HSE gives Bi4Mn3ScO12 [C2] (remark: with spin-orbit coupling) an energy above competing phases of 52 meV/atom.

r²SCAN gives Au6 Bi2 Ca1 [P3m1] (remark: with spin-orbit coupling) an energy above competing phases of 44 meV/atom.

r2SCAN+rVV10 predicts that N1 Sc2 Sn1 [P6_3/mmc] (remark: with spin-orbit coupling) has an energy above competing phases of 31 meV/atom.

r²SCAN gives CsBa2Ga2F11 [I4/mmm] an energy above competing phases of -11 meV/atom.

r²SCAN gives Ca1 O6 Sn1 Ti2 [Amm2] (remark: with spin-orbit coupling) an energy above competing phases of 41 meV/atom.

r²SCAN gives Hf1 Re1 Ta1 [P4/nmm] (remark: with spin-orbit coupling) an energy above competing phases of 86 meV/atom.

r²SCAN predicts that Bi1 F1 Nb2 O6 [Imma] (remark: with spin-orbit coupling) has an energy above competing phases of 97 meV/atom.

r²SCAN gives Mg2Au3Ga [P-3m1] (remark: with spin-orbit coupling) an energy above competing phases of 59 meV/atom.